First-principles data

DFT-PBEsol run on WMoSe4, neutral Mo vacancy in a sheet, 36-atom cell finished: thickness between the outermost atoms = 3.361 Å, average outward relaxation of the first-neighbor shell around the defect = -0.037 Å, maximum displacement of a host atom from its unrelaxed position = 0.056 Å
DFT-PBE run on Pt, (111)-cut slab, thickness ≈ 12 Å, Al substituted for the outermost Pt finished: work function φ = 4.62 eV
DFT (r2SCAN) run on Cs₂SnClI₅ (I4mm) finished: cell volume per atom = 44.5 Å3/atom
DFT (r2SCAN) run on CaMnBi₂ (P4/nmm), (100) surface, slab thickness = 4.5 Å (remark: not the ground state; doubtful) finished: spin polarization near E_F = -28.71 %
DFT-PBE run on quartz (SiO₂) (P3₁21), neutral vacancy on the silicon sublattice, supercell of 27 atoms finished: total spin moment m_s of the cell = 4.001 μB, maximum atom-resolved spin moment = 0.796 μB
HSE06@PBE run on ordered Na₀.₂₅Li₀.₇₅GaS₂ (P4̄) finished: calculated VBM–CBM gap = 3.92 eV
DFT (LDA) run on delta′-NbN, (101̄0) surface, slab thickness = 7.6 Å finished: surface energy = 2.71 J m⁻²
SevenNet-0 (machine-learned potential) run on ordered In₀.₂₅Ga₀.₂₅Al₀.₅N (Cm), (010) surface, slab thickness = 8.1 Å finished: surface energy = 1.52 J m⁻²